Simulation summary

AgAlSnTeS3 (P1, no. 1)
functional: r2SCAN meta-GGA
static relative permittivity: 10

Rb2SnBr6 (I4/m, no. 87)
functional: r2SCAN meta-GGA
static relative permittivity: 7

Ag2PbCdCl6 (R3, no. 146)
functional: GGA-PBEsol
static relative permittivity: 13

LaScS3 (Cmcm, no. 63)
functional: r2SCAN meta-GGA
static relative permittivity: 21

Mg2AgInSe4 (I-42m), at 1 GPa
functional: r2SCAN meta-GGA
static relative permittivity: 8

LaGeNO2 (Imma, no. 74)
functional: GGA-PBEsol
remark: doubtful
static relative permittivity: 42

CsH2N (Cm, no. 8), biaxially strained by -1% in the (100) plane
functional: GGA-PBEsol
static relative permittivity: 19

CsBrF2 (R-3m, no. 166), +1.5% biaxial strain parallel to (0001), zero out-of-plane strain
functional: r2SCAN meta-GGA
static relative permittivity: 7

KTlPb2Cl6 (R3, no. 146), biaxially strained by +3% in the (10-10) plane
functional: r2SCAN meta-GGA
static relative permittivity: 21

CsRbLi2Mg2O4 (Cm, no. 8)
functional: GGA-PBEsol
static relative permittivity: 11

Sr4SSe3 (Pmmm, no. 47)
functional: r2SCAN+D3(BJ)-ATM
static relative permittivity: 10

Ba2CaZn3O3S3 (R3, no. 146), -4.5% biaxial strain parallel to (0001), zero out-of-plane strain
functional: GGA-PBEsol
static relative permittivity: 10